DFT results

- fragmentation of adsorbed Al(C₂H₅)Cl₂ into AlCl₂ and C₂H₅ adspecies on Al-terminated Al₃Ti(110): rev-vdW-DF2 breaking Al-C bond distance at the TS 2.10 angstrom, imaginary frequency of the transition state (magnitude, rigid slab) 58 cm⁻¹, q_Bader(ads) at the TS -1.14 e, change in forward activation energy on including zero-point energy -0.02 eV
- reaction Al(CH3)3* → Al(CH3)2* + CH3* on Al/Ni-terminated NiAl(110) precovered with 1.8 (Cp) per nm², 1.64 nm² cell: rev-vdW-DF2 breaking Al-C bond distance at the TS 3.13 angstrom, imaginary frequency of the transition state (magnitude, rigid slab) 81 cm⁻¹, q_Bader(ads) at the TS -0.02 e, change in forward activation energy on including zero-point energy -0.02 eV
- reaction Al(N(CH3)2)(CH3)2* → Al(N(CH3)2)(CH3)* + CH3* on Al/Sc-terminated Al3Sc(111): rev-vdW-DF2 breaking Al-C bond distance at the TS 2.46 angstrom, imaginary frequency of the transition state (magnitude, rigid slab) 161 cm⁻¹, change in forward activation energy on including zero-point energy -0.04 eV
- reaction Al(acac)(CH3)* → Al(acac)* + CH3* on Mo(111), acac: acetylacetonate: rev-vdW-DF2 breaking Al-C bond distance at the TS 3.07 angstrom, imaginary frequency of the transition state (magnitude, rigid slab) 190 cm⁻¹, q_Bader(ads) at the TS -1.14 e, change in forward activation energy on including zero-point energy -0.06 eV
- surface reaction Al(CH₃CH(CH₂)CH₃)(ads) → Al(ads) + CH₃CH(CH₂)CH₃(ads) on RuAl(100) with Al termination: rev-vdW-DF2 breaking Al-C bond distance at the TS 3.20 angstrom, imaginary frequency of the transition state (magnitude, rigid slab) 39 cm⁻¹, q_Bader(ads) at the TS -0.89 e, change in forward activation energy on including zero-point energy -0.03 eV
- the reaction AlH2(Cp)* → AlH2* + (Cp)* on Al/Ir-terminated IrAl(110): rev-vdW-DF2 (remark: the barrier may be far too high, as the path may not begin at the reactant's lowest pose) breaking Al-C bond distance at the TS 2.86 angstrom, imaginary frequency of the transition state (magnitude, rigid slab) 95 cm⁻¹, q_Bader(ads) at the TS -0.36 e, change in forward activation energy on including zero-point energy -0.01 eV
- Al(C₂H₅)₃I* dissociation into Al(C₂H₅)₂I* and C₂H₅* on the Al-terminated θ-CuAl₂(001) surface: rev-vdW-DF2 (remark: the saddle is mainly another motion than the bond's breaking) breaking Al-C bond distance at the TS 3.27 angstrom, imaginary frequency of the transition state (magnitude, rigid slab) 44 cm⁻¹, q_Bader(ads) at the TS -0.87 e, change in forward activation energy on including zero-point energy 0.00 eV
- reaction Al(Cp)* → Al* + (Cp)* on Al/Rh-terminated RhAl(110): rev-vdW-DF2 (remark: DFT didn't follow the whole path) breaking Al-C bond distance at the TS 2.56 angstrom, imaginary frequency of the transition state (magnitude, rigid slab) 81 cm⁻¹, q_Bader(ads) at the TS 0.71 e, change in forward activation energy on including zero-point energy -0.08 eV